Computed values

Within DFT-LDA, B2 TiCo in Pm-3m (remark: doubtful) is found to have a mean atomic volume of 12 Å3/atom. NaLiIn$_{2}$Te$_{4}$ in I-4, #82 was studied in DFT-LDA, where its mean atomic volume equals 34 Å3/atom. K2CrOCl5 in Cm was studied in PET-OMat-S (machine-learned potential), where its mean atomic volume equals 28 Å3/atom. Within DFT (PBEsol), Au$_{3}$Cu$_{5}$ in Cmmm, #65 (at 9 GPa) is found to have a mean atomic volume of 13 Å3/atom.